Simulation summary

r2SCAN+U+rVV10 and HSE06 run on monoclinic CrH2P3O10·2H2O in P2/c finished: optical permittivity ε_opt = 2.49, ionic permittivity = 3.13, n = 1.58, linear birefringence = 0.055, normal-incidence reflectivity from ε∞ = 0.050, high-frequency polarizability α∞ = 17.8 Å³ per formula unit
r2SCAN run on trigonal Sm2O2CN2 in P-3m1 finished: per-axis rms displacement of Sm atoms from equilibrium at 298 K = 0.071 Å, per-axis rms displacement of C atoms from equilibrium at 298 K = 0.087 Å, per-axis rms displacement of O atoms from equilibrium at 298 K = 0.082 Å, per-axis rms displacement of N atoms from equilibrium at 298 K = 0.103 Å